Within DFT-PBEsol, L12 Pd3Sn (-2% (001) biaxial strain) is found to have an energy relative to the unstrained cell of 9.170 meV/atom and a mean in-plane stress, positive in tension of -5.022 GPa.

Within DFT (r2SCAN), Mg3HgZnS5 (space group R3m) (+1.5% (11-20) biaxial strain) is found to have an energy relative to the unstrained cell of 3.213 meV/atom and a mean in-plane stress, positive in tension of 1.553 GPa.

CdHg2ZnTe4 (space group I-4) ((001) biaxial strain, ε_∥ = +1.6%, ε_⊥ = 0) was studied in SOGGA, where its energy relative to the unstrained cell equals 4.506 meV/atom and its mean in-plane stress, positive in tension equals 1.418 GPa.

Within PET-OMat-S (machine-learned potential), Mn2Co4AlGe (space group P4/mmm) (+3% strain applied along the [001] axis) is found to have an energy relative to the unstrained cell of 5.479 meV/atom and a uniaxial stress, positive in tension of 4.915 GPa.